Calculated properties

evGW0 from r2SCAN gives LiSiBO$_{4}$ (space group I-4, no. 82) a minimum vertical QP gap in eigenvalue-only self-consistent GW with fixed W (evGW0) of 11.21 eV.
evGW0 from r2SCAN predicts that NaScO$_{2}$ (space group P6$_{3}$/mmc, no. 194) has a minimum vertical QP gap in eigenvalue-only self-consistent GW with fixed W (evGW0) of 7.58 eV.
evGW0 from r2SCAN gives Sc$_{3}$AlO$_{6}$ (space group R-3, no. 148) a minimum vertical QP gap in eigenvalue-only self-consistent GW with fixed W (evGW0) of 7.76 eV.
evGW0 from r2SCAN gives spinel ZnGa2O4 (space group Fd-3m) a minimum vertical QP gap in eigenvalue-only self-consistent GW with fixed W (evGW0) of 5.53 eV.